KLiAg3NBr2 (space group R3m) by PET-OMat-S (machine-learned potential) (remark: doubtful: the cell and its end members may not have kept one structure) => energy relative to the composition-weighted average of KLi₄NBr₂ and KAg₄NBr₂ in their R3̄m forms 3.570 meV/atom
Ag₂Br₂KLi₂N (space group #166) by OFR2 (remark: doubtful: it includes the strain energy of another functional's geometry) => energy relative to the composition-weighted average of KLi₄NBr₂ and KAg₄NBr₂ in their R3̄m forms 39.64 meV/atom